Q: What does r2SCAN+rVV10 give for a surface Al atom (bonded to 5 Al, and to O and N of the adsorbate; 0.4 Å above the adsorbate-free surface's top heavy atom) beside intact adsorbed N2O on clean Al(111) (coverage 0.91 per nm²) (remark: at best metastable, as a reacted form is lower)?
A: The lower end of the Al–Al bond-length range is 2.74 angstrom, the longest Al-Al bond distance is 3.00 angstrom, the Al–O bond length to the adsorbate is 1.91 angstrom and the Al–N bond length to the adsorbate is 2.02 angstrom.